Computed values

Q: What does r2SCAN give for SrS (space group R3m) (remark: without LO-TO splitting)?
A: The top zone-centre optical mode is 265 cm^-1.

Q: What does optB86b-vdW give for Mn₃HgS₃Te (space group Pmm2) (remark: not the ground state; doubtful: it includes the strain energy of another functional's geometry)?
A: The formation energy is -0.3 eV atom⁻¹.

Q: What does r2SCAN give for Pt3Mg2Cu (space group P-3m1)?
A: The lowest optical phonon frequency at Γ (imaginary shown as negative) is 46.08 cm^-1.

Q: What does RS-DDH+SOC give for SrBi₂O₄ (space group C2/m) (-2% uniaxial strain along [001])?
A: The computed VBM–CBM gap is 4.0 eV.

Task: estimate the LDA result for CdZn3TeSSe2 (space group Amm2).
Answer: mean atomic volume 24 Å3/atom

Task: estimate the PBEsol result for SnGe₂C (space group R3m) (-1% biaxial strain in the (0001) plane).
Answer: electronic density of states near the Fermi level (within about 0.2 eV) 0.091 states/eV per atom, energy difference ΔE with respect to the unstrained lattice 2.592 meV/atom and mean in-plane stress σ∥ (positive = tensile) -2.146 GPa

Q: What does optB88-vdW give for NbCoMo4 (space group Cmm2)?
A: The electronic density of states near the Fermi level (within about 0.2 eV) is 0.791 states/eV per atom.

Q: What does WC give for Pt₂Rh₃Au₄ (space group Fmm2) (remark: doubtful: it includes the strain energy of another functional's geometry)?
A: The E_mix (ref. Pt₅Au₄ and Rh₅Au₄, both I4/mmm) is 6.301 meV/atom.